Calculated properties

compound & space group & method & theoretical band gap [eV] \\
\hline
rhombohedral scandium(III) telluride (Sc$_{2}$Te$_{3}$) & R$\bar{3}$c, #167 & HSE06 & 1.06 \\